DFT results

non-crystalline Ga-Zn oxide of metal composition Ga:Zn = 5:1, Ga atom (bonded to 4 O; 3.31 Å from the defect) at an O vacancy holding two H (charge 0; as two H on metals; the missing O was bonded to 3 Ga; nearest metals Ga at 1.7 Å, Ga at 1.9 Å, Ga at 2.3 Å, Ga at 3.3 Å and Ga at 3.4 Å) / DFT-r2SCAN (remark: not checked against measurements; a learned potential made the glass; with the core hole its sign may differ) / initial-state contribution to the Ga 1s binding energy shift from the average over Ga atoms in the defect-free film 0.34 eV / initial-state contribution to the Ga 1s binding energy shift, referenced to the same atom with no defect present -0.05 eV
non-crystalline Ga-Zn oxide of metal composition Ga:Zn = 2:1, Ga atom (bonded to 4 O; 3.07 Å from the defect) at interstitial H (charge -1; as a hydroxyl; nearest metals Ga at 2.4 Å, Ga at 2.4 Å, Ga at 2.7 Å, Zn at 2.8 Å and Ga at 3.1 Å) / DFT-r2SCAN (remark: not checked against measurements; a learned potential made the glass; metals trap two of the electrons; includes a lasting rearrangement of the glass; without the cell's charged background, about 0.2 eV higher per unit of positive charge; with the core hole its sign may differ) / initial-state contribution to the Ga 1s binding energy shift from the average over Ga atoms in the defect-free film 0.01 eV / initial-state contribution to the Ga 1s binding energy shift, referenced to the same atom with no defect present 0.36 eV
a-Ga<sub>2</sub>O<sub>3</sub>, Ga atom (bonded to 4 O; 2.49 Å from the defect) at interstitial H (charge -1; as H on metal; nearest metals Ga at 1.6 Å, Ga at 2.5 Å, Ga at 3.0 Å, Ga at 3.2 Å and Ga at 3.3 Å) / DFT-r2SCAN (remark: not checked against measurements; a learned potential made the glass; usually not the lowest form at this charge; includes a lasting rearrangement of the glass; without the cell's charged background, about 0.2 eV higher per unit of positive charge; with the core hole its sign may differ) / initial-state contribution to the Ga 1s binding energy shift from the average over Ga atoms in the defect-free film -0.13 eV / initial-state contribution to the Ga 1s binding energy shift, referenced to the same atom with no defect present 0.01 eV
non-crystalline In-Ga oxide of metal composition In:Ga = 1:5, Ga atom (bonded to 4 O; 3.95 Å from the defect) at an O vacancy holding two H (charge 0; as two H on metals; the missing O was bonded to 3 Ga; nearest metals Ga at 2.0 Å, Ga at 2.1 Å, Ga at 2.5 Å, Ga at 3.4 Å and In at 3.5 Å) / DFT-r2SCAN (remark: not checked against measurements; a learned potential made the glass; with the core hole its sign may differ) / initial-state contribution to the Ga 1s binding energy shift from the average over Ga atoms in the defect-free film -0.14 eV / initial-state contribution to the Ga 1s binding energy shift, referenced to the same atom with no defect present -0.15 eV